Computed values

Within DFT (r2SCAN), V$_{\mathrm{N}}^{0}$ in Ga$_{2}$MgSiN$_{4}$ (I$\bar{4}$2m, no. 121) (N-rich) is found to have a ΔE$_{f}$ of 4.8 eV.

Within DFT (r2SCAN), a neutral La vacancy in La2O2(CO3) (C2/c) (La-rich) is found to have a ΔE$_{f}$ of 13.4 eV.

Within r2SCANh, V$_{\mathrm{Te}}^{0}$ in Zn$_{4}$CdTe$_{5}$ (I$\bar{4}$, no. 82) (Te-rich) is found to have a ΔE$_{f}$ of 3.2 eV.

Within r2SCAN+rVV10, V$_{\mathrm{Te}}^{0}$ in GeTe$_{2}$ (P$\bar{3}$m1, no. 164) (Te-rich) is found to have a ΔE$_{f}$ of 0.4 eV.

V$_{\mathrm{C}}^{0}$ in TaTi$_{5}$C$_{6}$ (C2/m, no. 12) (C-rich) was studied in DFT (r2SCAN), where its ΔE$_{f}$ equals 0.7 eV.

Within DFT (r2SCAN), v$_{\mathrm{N}}^{0}$ in V$_{2}$Ti$_{2}$AlN$_{3}$ (P6$_{3}$/mmc, no. 194) (N-rich) is found to have a ΔE$_{f}$ of 3.0 eV.

Within DFT (r2SCAN), a neutral Cu vacancy in Tb4Pt3Cu (Pm) (Cu-rich) is found to have a ΔE$_{f}$ of 0.8 eV.

Within r2SCAN+rVV10, a neutral W vacancy in Zn3WN4 (Pmn21) (W-rich) is found to have a ΔE$_{f}$ of 7.5 eV.

V$_{\mathrm{Al}}^{0}$ in Al$_{2}$PtMg (Cmcm, no. 63) (Al-rich) was studied in DFT (r2SCAN), where its ΔE$_{f}$ equals 2.0 eV.

V$_{\mathrm{Se}}^{0}$ in Sm$_{2}$BaSe$_{4}$ (Pnma, no. 62) (Se-rich) was studied in r2SCAN+rVV10, where its ΔE$_{f}$ equals 4.4 eV.

V$_{\mathrm{S}}^{0}$ in NbKS$_{2}$ (P6$_{3}$/mmc, no. 194) (S-rich) was studied in r2SCANh, where its ΔE$_{f}$ equals 4.5 eV.

V$_{\mathrm{Sc}}^{0}$ in In$_{3}$ScS$_{6}$ (Pm, no. 6) (Sc-rich) was studied in r2SCAN+rVV10, where its ΔE$_{f}$ equals 7.8 eV.

Within r2SCAN+rVV10, V$_{\mathrm{Ga}}^{0}$ in GaGeSb (P$\bar{3}$m1, no. 164) (Ga-rich) is found to have a ΔE$_{f}$ of 2.0 eV.

V$_{\mathrm{Se}}^{0}$ in Chevrel-phase Mo$_{6}$TlSe$_{8}$ (Se-rich) was studied in DFT (r2SCAN), where its ΔE$_{f}$ equals 2.5 eV.

A neutral O vacancy in Li2MgSiO4 (Pc) (O-rich) was studied in DFT (r2SCAN), where its ΔE$_{f}$ equals 6.4 eV.

Within r2SCAN+U, V$_{\mathrm{O}}^{0}$ in Au$_{2}$NiGeO$_{4}$ (P2/m, no. 10) (O-rich) is found to have a ΔE$_{f}$ of 3.0 eV.

V$_{\mathrm{O}}^{0}$ in InBiO$_{4}$ (P2$_{1}$/c, no. 14) (O-rich) was studied in DFT (r2SCAN), where its ΔE$_{f}$ equals 1.0 eV.

V$_{\mathrm{O}}^{0}$ in BaZnC$_{2}$O$_{6}$ (R3, no. 146) (O-rich) was studied in DFT (r2SCAN), where its ΔE$_{f}$ equals 4.3 eV.

Within DFT (r2SCAN), V$_{\mathrm{O}}^{0}$ in WTi$_{2}$O$_{6}$ (P$\bar{3}$1m, no. 162) (O-rich) is found to have a ΔE$_{f}$ of 6.1 eV.

V$_{\mathrm{Zn}}^{0}$ in spinel Ga$_{2}$ZnO$_{4}$ (Fd$\bar{3}$m, no. 227) (Zn-rich) was studied in DFT (r2SCAN), where its ΔE$_{f}$ equals 7.4 eV.

V$_{\mathrm{Pt}}^{0}$ in Pt$_{5}$Ni$_{7}$ (P2, no. 3) (Pt-rich) was studied in DFT (r2SCAN), where its ΔE$_{f}$ equals 1.6 eV.

V$_{\mathrm{S}}^{0}$ in HfAg$_{2}$Rb$_{2}$S$_{4}$ (C222, no. 21) (S-rich) was studied in r2SCAN+rVV10, where its ΔE$_{f}$ equals 3.2 eV.

Within DFT (r2SCAN), V$_{\mathrm{N}}^{0}$ in GaSrN (P4/nmm, no. 129) (N-rich) is found to have a ΔE$_{f}$ of 1.5 eV.

Within DFT (r2SCAN), a neutral Hf vacancy in pyrochlore La2Hf2O7 (Fd-3m) (Hf-rich) is found to have a ΔE$_{f}$ of 16.3 eV.

V$_{\mathrm{Zn}}^{0}$ in ZnYCsTe$_{3}$ (Cmcm, no. 63) (Zn-rich) was studied in r2SCAN+rVV10, where its ΔE$_{f}$ equals 2.6 eV.

V$_{\mathrm{S}}^{0}$ in Ho$_{2}$TeS$_{2}$ (P$\bar{3}$m1, no. 164) (S-rich) was studied in DFT (r2SCAN), where its ΔE$_{f}$ equals 4.4 eV.

Within r2SCAN+rVV10, V$_{\mathrm{S}}^{0}$ in K$_{3}$SbS$_{4}$ (Cmc2$_{1}$, no. 36) (S-rich) is found to have a ΔE$_{f}$ of 1.1 eV.

Within DFT (r2SCAN), a neutral N vacancy in Tb3ThN4 (Cmmm) (N-rich) is found to have a ΔE$_{f}$ of 4.2 eV.

A neutral Si vacancy in Ho3GeSi4 (P-62c) (Si-rich) was studied in DFT (r2SCAN), where its ΔE$_{f}$ equals 0.8 eV.

V$_{\mathrm{O}}^{0}$ in Sn$_{3}$Sr$_{2}$BaO$_{9}$ (C2, no. 5) (O-rich) was studied in DFT (r2SCAN), where its ΔE$_{f}$ equals 4.5 eV.

Within DFT (r2SCAN), V$_{\mathrm{Pt}}^{0}$ in ZnPt$_{2}$Sr$_{3}$ (Pnma, no. 62) (Pt-rich) is found to have a ΔE$_{f}$ of 1.9 eV.

V$_{\mathrm{Fe}}^{0}$ in rhombohedral FeBiO$_{3}$ (Fe-rich) was studied in r2SCANh, where its ΔE$_{f}$ equals 6.8 eV.